First-principles data

Q: What does GGA-PBEsol give for rhombohedral ZrNbC₂ in R3̄m, no. 166?
A: The volume is 12 Å³ per atom.

Task: estimate the GGA-PBE result for trigonal HfV₂C₂Si in P3m1, no. 156 (biaxially strained by -1.2% in the (0001) plane).
Answer: volume 12 Å³ per atom

Task: estimate the rev-vdW-DF2 result for Ge2SbGaS5 in P3m1.
Answer: volume 21 Å³ per atom

Q: What does PET-OMAD-S (machine-learned potential) give for orthorhombic Pb₂ZrSnO₆ in Pmm2, no. 25?
A: The volume is 14 Å³ per atom.